Relaxed structures from a DFT study of interstitial H near the interface of Si3N4 on GaN(1-100)

They can include metastable forms and reference structures, such as a clean host or a free molecule. Learned potentials proposed many of the starting structures, and made any amorphous part.

A periodic cell (Ga80H19N150Si50, net moment 1 μB), relaxed in r2SCAN:
299
Lattice="12.7344 0 0 0 10.3688 0 -0.7444 -0.0573 24.4299" pbc="T T T"
H 7.729 9.895 0.008
Ga 4.694 2.401 0.485
Ga 10.972 2.413 0.534
Ga 7.801 2.575 0.463
N 4.591 4.444 0.553
N 1.464 9.528 0.625
N 10.881 4.434 0.673
N 7.713 4.594 0.692
N 10.854 9.663 0.661
Ga 1.493 2.426 0.774
N 1.39 4.336 0.897
Ga 1.371 7.574 0.86
Ga 10.852 7.704 0.918
N 4.761 9.66 0.871
Ga 4.586 7.727 0.986
Ga 7.738 7.695 0.975
N 7.79 9.634 0.992
N 9.361 1.933 1.544
Ga 12.564 10.262 1.516
N 12.53 1.829 1.586
N 6.282 1.971 1.597
Ga 2.965 5.049 1.632
Ga 12.544 5.037 1.642
N 3.154 1.845 1.656
Ga 6.133 5.103 1.709
Ga 9.324 5.101 1.719
Ga 3.064 10.277 1.67
Ga 9.381 10.363 1.741
Ga 6.241 0.036 1.811
N 2.966 7.015 1.794
N 12.466 7.026 1.76
N 6.147 7.037 1.864
N 9.317 7.042 1.869
Ga 9.367 2.525 3.45
Ga 12.542 2.504 3.443
N 12.549 9.651 3.413
Ga 3.056 2.521 3.478
Ga 6.208 2.543 3.474
N 3.03 4.467 3.516
N 6.163 4.481 3.528
N 9.338 4.466 3.529
N 12.502 4.454 3.518
N 3.005 9.644 3.501
N 9.382 9.683 3.55
Ga 2.967 7.684 3.595
Ga 6.163 7.725 3.642
Ga 9.344 7.72 3.642
Ga 12.521 7.692 3.568
N 6.194 9.686 3.6
N 1.419 1.887 4.379
N 4.629 1.894 4.439
N 7.793 1.906 4.422
N 10.958 1.886 4.402
Ga 1.395 5.086 4.405
Ga 1.395 10.302 4.381
Ga 10.994 10.306 4.419
Ga 4.576 5.124 4.466
Ga 7.754 5.126 4.462
Ga 10.941 5.108 4.454
N 1.371 7.048 4.479
N 4.562 7.077 4.517
N 7.752 7.077 4.535
N 10.941 7.064 4.509
Ga 4.578 10.316 4.458
Ga 7.793 10.328 4.477
Ga 1.407 2.528 6.24
N 1.393 9.669 6.232
Ga 4.6 2.545 6.279
Ga 7.777 2.544 6.277
Ga 10.957 2.527 6.26
N 1.4 4.479 6.266
N 4.586 4.494 6.304
N 7.752 4.491 6.294
N 10.931 4.477 6.296
Ga 1.38 7.709 6.296
Ga 4.567 7.729 6.333
Ga 7.751 7.726 6.346
Ga 10.938 7.711 6.326
N 4.569 9.682 6.287
N 7.778 9.68 6.29
N 10.975 9.668 6.261
N -0.178 1.892 7.195
N 2.995 1.909 7.193
N 6.186 1.919 7.223
N 9.37 1.9 7.203
Ga -0.195 5.108 7.195
Ga 2.985 5.13 7.208
Ga 6.17 5.14 7.233
Ga 9.34 5.121 7.226
N -0.205 7.064 7.218
N 2.968 7.084 7.222
N 9.34 7.074 7.242
Ga -0.174 10.307 7.189
Ga 2.968 10.323 7.178
Ga 6.175 10.335 7.171
Ga 9.381 10.316 7.174
N 6.157 7.094 7.252
Ga 2.998 2.569 9.036
N -0.195 4.47 9.036
Ga -0.227 7.709 9.037
Ga 2.966 7.741 9.041
N -0.167 9.665 9.028
N 2.973 9.696 9.014
N 6.172 9.711 8.983
N 9.365 9.665 8.986
Ga -0.175 2.519 9.051
Ga 9.366 2.538 9.053
Ga 6.184 2.579 9.073
N 3 4.517 9.059
N 6.168 4.521 9.072
N 9.312 4.486 9.068
Ga 9.308 7.712 9.071
Ga 6.154 7.757 9.076
Ga 4.581 0.024 9.865
N 10.909 7.036 9.939
N 1.366 7.08 9.943
Ga 7.778 10.341 9.873
Ga 10.953 10.278 9.913
N 1.434 1.897 9.998
N 7.782 1.935 10.005
N 10.966 1.864 9.977
N 4.571 1.982 10.012
Ga 1.392 5.121 9.961
Ga 7.73 5.146 10.046
Ga 10.928 5.083 9.95
Ga 4.594 5.165 10.012
N 4.551 7.117 9.977
N 7.716 7.097 10.037
Ga 1.411 10.313 9.993
N 7.775 9.682 11.642
N 4.624 9.777 11.639
Ga 1.303 7.734 11.74
N 10.96 9.583 11.698
Ga 1.469 2.522 11.839
Ga 10.986 2.455 11.83
N 10.912 4.397 11.757
N 1.415 4.465 11.788
Ga 10.842 7.642 11.757
Ga 4.499 7.82 11.771
Ga 7.814 2.597 11.862
Ga 4.577 2.672 11.872
N 7.673 4.549 11.91
N 4.622 4.618 11.883
Ga 7.663 7.76 11.889
N 1.439 9.693 11.857
Ga 6.237 0.053 12.53
N 6.186 1.973 12.646
N -0.293 6.958 12.625
Ga 9.373 10.149 12.628
Ga -0.225 4.961 12.71
N 2.864 7.106 12.694
Ga 3.148 -0.029 12.762
N 9.394 1.74 12.8
N -0.086 1.859 12.763
Ga 9.346 4.966 12.79
Ga 2.954 5.173 12.754
N 9.279 6.95 12.769
Ga -0.218 10.249 12.763
N 6.011 7.375 12.928
N 3.044 1.933 12.987
Ga 6.132 5.303 13.041
H 6.178 2.142 13.654
N 3.845 9.177 14.141
H 11.959 9.919 14.15
Si 2.672 7.992 14.213
N 8.971 9.218 14.224
Si -0.291 7.422 14.288
Si 5.46 8.569 14.343
N 9.305 3.899 14.378
N -0.314 4.061 14.362
N 3.174 4.363 14.41
Si 9.285 7.559 14.443
N 6.372 9.988 14.359
Si 9.585 2.208 14.518
Si -0.106 2.401 14.466
N 1.058 8.466 14.593
Si 2.916 2.68 14.653
N 6.027 5.011 14.995
N 10.891 7.522 14.954
N 11.169 1.795 15.141
Si 7.871 10.066 15.184
N 1.4 2.188 15.405
N 0.296 6.302 15.42
Si 4.477 4.445 15.523
N 8.431 6.348 15.499
H 11.175 0.872 15.56
N 8.572 1.256 15.634
N 2.869 7.161 15.676
N 5.579 7.59 15.739
N 4.265 2.68 15.826
Si 9.182 4.706 15.86
Si -0.355 4.846 15.863
H 10.949 7.313 15.944
Si 6.768 6.329 16.033
Si 1.271 7.475 16.082
H 7.323 3.537 16.39
N 10.78 4.869 16.524
N 7.663 9.087 16.552
Si 4.193 7.142 16.665
H 6.687 8.84 16.685
N 2.209 0.158 16.89
N 8.222 3.595 16.873
N 4.26 5.401 16.979
Si 1.607 1.808 17.147
H 1.577 4.94 17.158
Si 8.622 1.923 17.302
N 0.639 4.568 17.277
Si 4.401 2.279 17.493
N 0.764 8.07 17.543
H 9.873 9.81 17.601
Si 1.012 9.768 17.836
N 6.606 6.286 17.896
N 12.016 10.004 17.932
N 4.756 0.634 18.032
N 3.832 8.139 18.037
Si 8.494 9.512 17.955
Si 10.863 5.369 18.13
Si 3.406 9.878 18.086
N 2.827 2.57 18.169
Si 5.364 5.12 18.245
N 7.707 0.71 18.325
N 0.221 2.062 18.262
N 10.075 2.161 18.279
N 5.578 3.323 18.285
N 10.881 7.072 18.294
Si 12.053 8.26 18.447
Si 11.494 1.118 18.694
Si 0.361 3.75 18.761
H 2.303 6.244 18.865
Si 6.172 0.318 19.045
N 9.32 5.156 18.956
N 8.422 8.119 18.963
N 2.055 9.878 19.222
N 11.563 4.257 19.272
Si 9.493 6.87 19.348
Si 6.821 7.546 19.282
Si 9.952 3.553 19.421
Si 3.414 7.054 19.366
N 6.006 9.044 19.426
N 4.745 5.903 19.681
Si 2.725 2.91 19.898
H 7.499 4.336 19.873
Si 5.734 2.823 19.961
N 1.528 4.187 20.006
N -0.171 8.416 20.058
H 5.274 8.966 20.129
N 11.128 0.6 20.378
N 5.933 1.213 20.525
Si 1.483 8.945 20.515
N 4.253 3.36 20.576
N 6.963 3.841 20.588
N 2.9 7.937 20.756
N 2.05 1.771 20.959
N 9.478 2.879 20.957
N 9.864 6.903 20.984
N 6.834 7.239 21.009
H -0.611 3.413 21.102
Si 4.734 4.914 21.118
Si 11.873 9.585 21.134
H 2.615 0.966 21.18
H 10.498 6.137 21.212
H 7.104 6.302 21.277
Si 10.664 1.799 21.618
Si 1.733 4.998 21.552
N -0.613 2.655 21.779
N 0.682 9.741 21.841
Si 8.023 3.244 21.877
N 3.332 5.479 21.876
Si 1.019 2.286 22.227
N 1.18 6.533 22.174
Si 5.865 1.027 22.316
Si 9.663 7.875 22.337
Si 2.784 7.419 22.418
N 10.851 9.133 22.405
Si 6.875 8.278 22.452
H 11.931 4.244 22.646
N 1.504 3.836 22.736
N 5.549 4.856 22.682
N 8.431 9.077 22.651
N 5.711 9.597 22.668
N 8.439 4.631 22.835
N 11.504 5.163 22.798
N 7.118 2.111 22.905
Si -0.173 6.479 23.148
N 2.729 9.168 23.075
N 10.121 1.344 23.215
H 11.958 7.831 23.157
N 4.433 1.262 23.341
Si 1.256 10.031 23.407
Si 9.775 10.054 23.377
Si 9.941 5.194 23.545
Si 4.071 5.297 23.482
Si 6.975 5.334 23.522
N 1.057 1.332 23.619
Si 4.185 9.925 23.551
H 1.151 4.157 23.655
N 3.766 6.933 23.738
N 9.815 6.865 23.692
N 6.87 7.032 23.651

A periodic cell (Ga80H19N150Si50, charge -1), relaxed in r2SCAN:
299
Lattice="12.7344 0 0 0 10.3688 0 -0.7444 -0.0573 24.4299" pbc="T T T"
H 1.605 4.465 0.014
H 7.749 9.906 0.005
Ga 4.718 2.437 0.497
Ga 10.979 2.418 0.505
Ga 7.807 2.587 0.451
Ga 1.562 7.698 0.491
N 10.898 4.439 0.618
N 4.578 4.478 0.576
N 7.704 4.603 0.695
N 1.482 9.725 0.668
N 10.874 9.664 0.684
Ga 1.509 2.373 0.848
Ga 4.607 7.712 0.918
Ga 10.94 7.687 0.872
N 4.793 9.659 0.863
N 1.463 4.309 1.02
Ga 7.777 7.705 0.961
N 7.812 9.644 0.99
N 9.372 1.945 1.532
Ga 12.576 10.284 1.54
N 12.514 1.864 1.606
N 6.298 1.979 1.603
Ga 12.542 5.137 1.612
Ga 9.402 0.001 1.734
N 3.195 1.863 1.677
Ga 3.051 5.138 1.715
Ga 6.138 5.121 1.706
Ga 9.34 5.119 1.689
N 12.591 7.094 1.675
Ga 3.094 10.288 1.672
Ga 6.259 0.038 1.803
N 3.014 7.067 1.807
N 6.171 7.053 1.837
N 9.367 7.056 1.841
Ga 9.377 2.542 3.433
Ga 12.537 2.54 3.443
N 12.56 9.68 3.43
Ga 3.077 2.539 3.492
Ga 6.221 2.559 3.471
N 6.168 4.499 3.532
N 9.354 4.485 3.51
N 12.524 4.495 3.483
Ga 12.576 7.715 3.49
N 3.023 9.677 3.516
N 3.042 4.486 3.552
Ga 2.986 7.717 3.577
Ga 6.17 7.74 3.618
Ga 9.374 7.735 3.614
N 6.206 9.702 3.601
N 9.394 9.701 3.551
N 1.423 1.917 4.379
N 7.806 1.924 4.42
N 10.962 1.91 4.404
Ga 1.402 5.123 4.41
Ga 7.769 5.146 4.446
Ga 10.957 5.139 4.43
Ga 1.407 10.327 4.378
Ga 11.006 10.323 4.417
N 4.646 1.914 4.452
Ga 4.595 5.152 4.484
N 1.392 7.077 4.478
N 4.584 7.1 4.527
N 7.772 7.097 4.514
N 10.981 7.091 4.477
Ga 4.593 10.334 4.462
Ga 7.805 10.343 4.471
Ga 1.409 2.549 6.238
N 1.398 9.693 6.236
Ga 10.957 2.548 6.255
Ga 4.607 2.564 6.285
Ga 7.781 2.562 6.27
N 1.401 4.501 6.269
N 4.591 4.512 6.318
N 7.756 4.511 6.287
N 10.937 4.5 6.28
Ga 1.386 7.732 6.287
Ga 4.576 7.749 6.334
Ga 7.758 7.742 6.328
Ga 10.953 7.728 6.298
N 4.575 9.702 6.295
N 7.781 9.697 6.29
N 10.977 9.687 6.263
Ga 6.18 -0.018 7.173
N -0.177 1.911 7.193
N 2.997 1.928 7.196
N 6.194 1.936 7.227
N 9.372 1.917 7.202
Ga -0.195 5.13 7.19
Ga 9.344 5.14 7.214
Ga 2.987 5.15 7.212
Ga 6.177 5.158 7.236
N -0.2 7.084 7.216
N 2.973 7.104 7.226
N 9.35 7.093 7.229
Ga -0.172 10.325 7.186
Ga 2.971 10.341 7.179
Ga 9.383 10.331 7.171
N 6.169 7.111 7.256
Ga -0.18 2.534 9.047
Ga 2.993 2.583 9.038
Ga 9.358 2.553 9.049
N -0.202 4.485 9.033
Ga -0.232 7.723 9.035
Ga 2.962 7.755 9.045
N -0.173 9.679 9.028
N 2.967 9.71 9.017
N 6.165 9.725 8.987
N 9.356 9.679 8.986
Ga 6.18 2.593 9.075
N 2.994 4.532 9.064
N 6.162 4.536 9.076
N 9.304 4.502 9.06
Ga 9.303 7.725 9.062
Ga 6.15 7.77 9.08
Ga 4.574 0.034 9.87
Ga 7.77 -0.016 9.876
Ga 10.919 5.096 9.945
N 10.901 7.049 9.938
N 1.359 7.094 9.948
Ga 10.945 10.289 9.91
N 1.427 1.909 9.996
N 7.777 1.947 10.005
N 10.959 1.875 9.971
N 4.566 1.994 10.015
Ga 1.384 5.134 9.962
Ga 4.587 5.177 10.022
Ga 7.723 5.16 10.049
N 4.546 7.13 9.988
N 7.713 7.11 10.041
Ga 1.403 10.324 9.994
N 7.755 9.689 11.644
N 4.605 9.784 11.643
N 10.943 9.589 11.694
Ga 1.454 2.53 11.837
Ga 10.972 2.463 11.824
N 10.893 4.405 11.75
N 1.399 4.475 11.786
Ga 10.822 7.648 11.758
Ga 1.289 7.741 11.751
Ga 4.481 7.826 11.789
Ga 7.798 2.606 11.862
Ga 4.562 2.68 11.878
N 4.603 4.627 11.895
N 7.651 4.557 11.913
Ga 7.644 7.766 11.899
N 1.423 9.699 11.858
Ga 6.216 0.053 12.538
N -0.315 6.966 12.63
Ga 9.356 10.154 12.625
N 6.172 1.976 12.65
Ga -0.244 4.969 12.704
N 2.844 7.113 12.715
Ga 3.128 -0.023 12.766
N 9.379 1.746 12.789
N -0.103 1.859 12.752
Ga 9.327 4.97 12.789
Ga 2.932 5.179 12.769
N 9.259 6.952 12.776
Ga -0.236 10.253 12.759
N 5.991 7.378 12.95
N 3.027 1.94 12.983
Ga 6.107 5.312 13.066
H 6.165 2.148 13.658
N 3.817 9.187 14.148
H 11.939 9.919 14.144
Si 2.646 8.002 14.24
N 8.946 9.218 14.213
N -0.339 4.055 14.344
Si -0.319 7.428 14.296
N 9.272 3.901 14.372
N 3.132 4.366 14.425
Si 5.425 8.572 14.377
N 6.343 9.988 14.365
Si 9.563 2.211 14.508
Si -0.124 2.394 14.459
Si 9.252 7.559 14.454
N 1.028 8.467 14.607
Si 2.887 2.677 14.656
N 5.977 5.024 15.02
N 10.859 7.523 14.963
N 11.146 1.796 15.127
Si 7.848 10.067 15.174
N 1.376 2.151 15.393
N 0.269 6.299 15.417
N 8.382 6.347 15.512
H 11.15 0.883 15.568
N 8.548 1.257 15.612
Si 4.429 4.45 15.55
N 2.845 7.19 15.712
N 4.23 2.676 15.823
Si -0.394 4.841 15.841
N 5.525 7.601 15.785
Si 9.142 4.704 15.858
H 10.922 7.325 15.956
Si 6.714 6.334 16.069
Si 1.239 7.469 16.102
H 7.269 3.559 16.464
N 10.744 4.873 16.506
N 7.644 9.076 16.53
Si 4.142 7.145 16.744
H 6.665 8.855 16.682
N 2.191 0.106 16.898
N 8.202 3.586 16.877
N 4.194 5.396 17.011
Si 1.579 1.749 17.14
H 1.552 4.878 17.107
N 0.611 4.509 17.215
Si 8.598 1.908 17.284
Si 4.374 2.259 17.488
N 0.757 8.033 17.578
H 9.856 9.793 17.558
N 6.527 6.282 17.941
Si 8.481 9.499 17.931
Si 0.997 9.734 17.867
N 11.996 9.959 17.904
N 4.744 0.619 18.035
Si 10.83 5.359 18.121
N 3.781 8.117 18.137
Si 3.385 9.864 18.128
N 10.052 2.131 18.249
N 2.795 2.507 18.16
N 5.567 3.322 18.234
N 7.689 0.695 18.289
N 0.182 2.001 18.25
Si 5.275 5.12 18.301
N 10.864 7.058 18.289
Si 12.042 8.235 18.474
Si 11.439 1.045 18.68
Si 0.328 3.701 18.695
N 8.395 8.105 18.924
Si 6.169 0.307 19.036
N 9.293 5.15 18.952
H 2.218 6.283 18.975
N 11.532 4.217 19.216
Si 9.471 6.871 19.343
Si 6.803 7.549 19.29
N 2.038 9.905 19.257
Si 9.907 3.53 19.389
N 5.994 9.043 19.42
Si 3.324 7.066 19.533
N 4.63 5.849 19.765
Si 5.761 2.798 19.899
Si 2.7 2.878 19.89
N 1.51 4.149 19.889
H 7.459 4.398 19.89
N -0.175 8.432 20.066
H 5.281 8.973 20.144
N 10.951 0.43 20.32
N 5.999 1.206 20.512
N 4.27 3.251 20.489
N 6.92 3.855 20.567
Si 1.456 8.991 20.563
H 12.05 3.183 20.779
N 9.384 2.815 20.901
N 2.773 7.919 20.934
N 9.835 6.934 20.96
N 6.804 7.249 21.003
N 2.067 1.929 21.145
Si 4.63 4.781 21.156
H 10.375 6.092 21.218
Si 11.828 9.526 21.164
H 6.941 6.289 21.283
Si 1.633 5.006 21.407
Si 10.537 1.671 21.524
N 12.021 2.471 21.499
H 2.762 1.364 21.623
Si 7.965 3.241 21.848
N 0.626 9.835 21.849
H 11.197 3.929 22.012
N 3.186 5.03 21.967
N 0.908 6.485 21.955
Si 0.825 2.435 22.219
Si 5.877 1.033 22.305
N 11.04 4.882 22.334
Si 9.703 7.847 22.348
Si 6.878 8.286 22.448
N 10.922 9.044 22.505
N 0.867 4.096 22.659
N 5.47 4.876 22.694
Si 2.268 7.591 22.715
N 8.458 9.049 22.661
N 5.72 9.622 22.672
N 8.313 4.622 22.82
Si -0.172 5.474 22.816
N 7.116 2.109 22.902
N 2.677 9.371 23.105
N 10.113 1.304 23.18
N 4.45 1.308 23.338
Si 9.813 10.007 23.395
Si 1.199 10.195 23.417
Si 9.82 5.148 23.469
Si 3.957 5.311 23.456
Si 6.892 5.34 23.515
Si 4.185 9.974 23.549
N 0.977 1.504 23.607
N 3.603 6.936 23.646
N 6.838 7.04 23.647
N 9.864 6.808 23.672
H -0.387 6.016 24.145

A periodic cell (Ga80H19N150Si50, charge +1), relaxed in r2SCAN:
299
Lattice="12.7344 0 0 0 10.3688 0 -0.7444 -0.0573 24.4299" pbc="T T T"
H 1.552 4.432 0.014
H 7.725 9.9 0.003
Ga 4.699 2.405 0.484
Ga 10.95 2.411 0.517
Ga 7.791 2.582 0.453
N 4.547 4.456 0.551
N 1.433 9.593 0.591
N 10.87 4.443 0.669
N 7.693 4.6 0.7
N 10.846 9.667 0.687
Ga 1.48 2.35 0.856
Ga 4.576 7.723 0.926
Ga 10.844 7.711 0.917
N 4.767 9.656 0.853
N 1.392 4.299 1.017
Ga 1.346 7.707 0.995
Ga 7.731 7.704 0.971
N 7.784 9.639 0.988
N 9.349 1.941 1.538
Ga 12.518 10.279 1.546
N 12.502 1.841 1.609
N 6.27 1.973 1.592
Ga 9.366 0.002 1.744
N 3.158 1.838 1.674
Ga 3.021 5.073 1.702
Ga 6.121 5.104 1.707
Ga 9.3 5.108 1.725
Ga 12.467 5.071 1.688
Ga 3.087 10.276 1.673
Ga 6.24 0.036 1.811
N 2.941 7.038 1.78
N 6.114 7.04 1.836
N 12.468 7.054 1.786
N 9.309 7.048 1.868
N 12.539 9.661 3.426
Ga 3.053 2.515 3.508
Ga 6.199 2.546 3.476
Ga 9.352 2.53 3.452
Ga 12.517 2.507 3.474
N 3.017 4.47 3.535
N 6.145 4.484 3.524
N 9.326 4.47 3.53
N 12.494 4.464 3.52
N 2.993 9.647 3.496
Ga 2.963 7.694 3.617
Ga 6.145 7.727 3.627
Ga 9.327 7.727 3.644
Ga 12.499 7.707 3.61
N 6.181 9.687 3.593
N 9.369 9.689 3.55
N 1.407 1.895 4.383
N 4.623 1.896 4.445
N 7.779 1.908 4.418
N 10.938 1.892 4.41
Ga 1.381 5.098 4.434
Ga 1.386 10.309 4.394
Ga 10.973 10.313 4.434
Ga 4.575 5.125 4.488
Ga 7.74 5.13 4.466
Ga 10.918 5.112 4.471
N 1.363 7.056 4.485
N 4.551 7.077 4.513
N 7.731 7.08 4.522
N 10.922 7.067 4.515
Ga 4.574 10.318 4.466
Ga 7.779 10.33 4.481
N 1.383 9.673 6.233
Ga 1.394 2.531 6.258
Ga 4.591 2.546 6.294
Ga 7.763 2.545 6.282
Ga 10.94 2.529 6.276
N 1.387 4.482 6.273
N 4.574 4.494 6.311
N 7.737 4.493 6.292
N 10.919 4.479 6.299
Ga 1.37 7.715 6.314
Ga 4.557 7.731 6.341
Ga 7.734 7.728 6.344
Ga 10.92 7.714 6.34
N 4.556 9.683 6.285
N 7.764 9.681 6.287
N 10.961 9.67 6.265
N -0.191 1.894 7.195
N 2.983 1.91 7.195
N 6.176 1.919 7.225
N 9.354 1.901 7.204
Ga -0.21 5.112 7.207
Ga 2.975 5.132 7.222
Ga 6.159 5.141 7.244
Ga 9.323 5.122 7.233
N -0.218 7.067 7.219
N 2.959 7.085 7.224
N 9.321 7.074 7.24
Ga -0.187 10.309 7.197
Ga 2.957 10.325 7.187
Ga 6.163 10.335 7.177
Ga 9.364 10.317 7.18
N 6.144 7.094 7.25
Ga 2.986 2.569 9.045
N -0.208 4.47 9.037
Ga -0.24 7.71 9.045
N -0.179 9.665 9.027
N 2.961 9.696 9.014
N 6.158 9.71 8.982
N 9.35 9.664 8.986
Ga -0.188 2.52 9.059
Ga 9.35 2.538 9.06
Ga 6.173 2.579 9.081
N 2.988 4.517 9.062
N 6.155 4.52 9.074
N 9.297 4.486 9.067
Ga 2.956 7.741 9.05
Ga 9.291 7.712 9.076
Ga 6.141 7.757 9.082
Ga 4.57 0.023 9.871
N 10.894 7.035 9.936
N 1.354 7.08 9.942
Ga 7.763 10.341 9.877
Ga 10.939 10.278 9.914
N 1.422 1.897 9.996
N 7.769 1.933 10.006
N 10.952 1.863 9.973
N 4.56 1.981 10.013
Ga 1.38 5.121 9.966
Ga 10.913 5.084 9.951
Ga 4.582 5.165 10.021
N 4.539 7.116 9.979
N 7.702 7.096 10.038
Ga 1.399 10.312 9.997
Ga 7.716 5.146 10.053
N 7.76 9.679 11.641
N 4.611 9.775 11.64
Ga 1.292 7.734 11.744
N 10.947 9.581 11.694
Ga 1.457 2.521 11.839
Ga 10.974 2.454 11.829
N 10.897 4.396 11.752
N 1.403 4.465 11.786
Ga 10.827 7.641 11.758
Ga 4.487 7.818 11.778
Ga 7.801 2.596 11.866
Ga 4.565 2.671 11.877
N 7.659 4.547 11.912
N 4.608 4.617 11.887
Ga 7.649 7.758 11.895
N 1.428 9.691 11.856
Ga 6.223 0.05 12.534
N 6.173 1.97 12.649
N -0.306 6.961 12.624
Ga 9.36 10.148 12.623
Ga -0.239 4.964 12.702
N 2.851 7.105 12.696
Ga 3.136 -0.03 12.764
N 9.383 1.738 12.792
N -0.099 1.852 12.756
Ga 9.333 4.964 12.789
Ga 2.939 5.173 12.759
N 9.266 6.946 12.768
Ga -0.231 10.246 12.759
N 5.998 7.371 12.934
N 3.032 1.932 12.983
Ga 6.118 5.302 13.049
H 6.165 2.139 13.657
N 3.834 9.176 14.142
H 11.945 9.907 14.144
Si 2.662 7.992 14.215
N 8.958 9.215 14.215
N -0.33 4.055 14.345
Si -0.306 7.431 14.287
N 9.291 3.895 14.374
N 3.155 4.363 14.415
Si 9.271 7.557 14.442
Si 5.447 8.567 14.35
N 6.358 9.986 14.362
Si 9.574 2.205 14.509
Si -0.118 2.395 14.459
Si 2.902 2.677 14.647
N 1.048 8.466 14.597
N 6.009 5.011 15.003
N 10.876 7.526 14.956
N 11.158 1.792 15.135
Si 7.86 10.062 15.177
N 1.388 2.175 15.395
N 0.279 6.303 15.413
H 11.163 0.865 15.547
Si 4.459 4.444 15.528
N 8.416 6.343 15.499
N 8.562 1.252 15.622
N 2.862 7.159 15.678
N 5.564 7.59 15.75
N 4.25 2.674 15.817
Si -0.376 4.844 15.837
Si 9.168 4.703 15.854
H 10.936 7.315 15.945
Si 6.753 6.328 16.036
Si 1.263 7.465 16.079
H 7.306 3.55 16.444
N 10.767 4.871 16.515
N 7.661 9.075 16.541
Si 4.179 7.138 16.677
H 6.685 8.837 16.685
N 2.223 0.138 16.863
N 8.228 3.589 16.881
N 4.238 5.397 16.992
Si 1.609 1.783 17.13
H 1.573 4.9 17.104
N 0.633 4.533 17.222
Si 8.622 1.912 17.284
Si 4.407 2.266 17.477
N 0.787 8.054 17.555
H 9.885 9.797 17.564
Si 1.024 9.757 17.816
N 6.591 6.284 17.908
Si 8.509 9.5 17.933
N 12.025 9.982 17.909
N 4.776 0.626 18.022
Si 10.856 5.367 18.121
N 3.829 8.134 18.057
Si 3.419 9.881 18.075
N 2.829 2.529 18.165
N 5.604 3.319 18.235
N 7.721 0.697 18.306
N 0.219 2.029 18.261
N 10.076 2.145 18.264
Si 5.348 5.12 18.253
N 10.9 7.066 18.301
Si 12.073 8.251 18.451
Si 11.477 1.08 18.675
Si 0.348 3.727 18.696
H 2.278 6.288 18.949
N 8.435 8.114 18.948
Si 6.194 0.299 19.025
N 9.32 5.161 18.964
N 11.559 4.236 19.243
N 2.07 9.927 19.208
Si 6.839 7.541 19.274
Si 9.933 3.543 19.393
Si 9.51 6.877 19.353
Si 3.427 7.07 19.408
N 6.018 9.032 19.418
N 4.723 5.876 19.712
Si 5.779 2.799 19.897
Si 2.737 2.919 19.88
N 1.54 4.201 19.893
H 7.476 4.398 19.899
N -0.141 8.435 20.055
H 5.284 8.959 20.119
N 11.037 0.504 20.346
N 6.005 1.205 20.508
N 4.3 3.289 20.502
Si 1.491 9.013 20.495
N 6.927 3.878 20.588
N 2.922 7.987 20.791
N 9.422 2.852 20.926
H 12.068 3.262 20.855
N 9.896 6.919 20.981
N 6.852 7.24 21.003
Si 4.745 4.824 21.115
Si 11.871 9.555 21.148
N 2.098 1.978 21.151
H 10.494 6.121 21.21
H 7.104 6.3 21.278
Si 1.728 5.07 21.375
H 2.804 1.419 21.621
Si 10.585 1.723 21.554
N 12.048 2.582 21.612
N 0.688 9.85 21.798
Si 7.991 3.255 21.863
N 3.29 5.193 21.884
N 1.094 6.614 22.031
Si 5.883 1.031 22.288
Si 0.888 2.48 22.25
H 11.447 3.987 22.269
Si 2.621 7.576 22.441
Si 9.755 7.859 22.355
Si 6.917 8.282 22.436
N 10.971 9.07 22.505
N 11.243 4.961 22.571
N 8.495 9.054 22.646
N 1.01 4.184 22.678
N 5.512 4.872 22.706
N 5.733 9.607 22.668
N 8.373 4.637 22.839
N 7.111 2.119 22.904
Si 0.034 5.609 22.905
N 2.687 9.256 23.099
N 10.131 1.32 23.197
N 4.425 1.28 23.312
Si 3.995 5.287 23.442
Si 9.827 10.021 23.384
Si 1.219 10.155 23.365
Si 9.865 5.186 23.527
Si 6.931 5.347 23.528
Si 4.198 9.948 23.538
N 1.02 1.474 23.613
N 6.862 7.047 23.65
N 9.895 6.846 23.706
N 3.601 6.914 23.677
H 0.046 6.388 24.208
